Calculations on mobile holes (h⁺) in tetragonal Zr2Pd2InSb (I-42d) with r²SCAN with spin–orbit coupling (remark: The undoped crystal's own electrons and holes change the coefficient by 10 μV/K or more up to 10¹⁹ per cm³ at 600 K and up to 10²⁰ at 900 K, and the second set's often at heavier doping and lower temperature too. Those values, of which some even have their sign reversed, hang on the gap, and on giving electrons and holes the same relaxation time. HSE06 gives these bands a gap of 0.63 eV) yield a Seebeck coefficient α for a doping density of 1e+18/cm³ at 300 K of 607 uV/K, a Seebeck coefficient α for a doping density of 1e+19/cm³ at 300 K of 409 uV/K, a Seebeck coefficient α for a doping density of 1e+20/cm³ at 300 K of 221 uV/K and a Seebeck coefficient α for a doping density of 1e+21/cm³ at 300 K of 87 uV/K.
With HSE06 with spin–orbit coupling, we obtain for electron carriers in tetragonal Zn3WN4 (I-42m) a Seebeck coefficient α for a doping density of 1e+18/cm³ at 300 K of -525 uV/K, a Seebeck coefficient α for a doping density of 1e+19/cm³ at 300 K of -328 uV/K, a Seebeck coefficient α for a doping density of 1e+20/cm³ at 300 K of -146 uV/K and a Seebeck coefficient α for a doping density of 1e+21/cm³ at 300 K of -47 uV/K.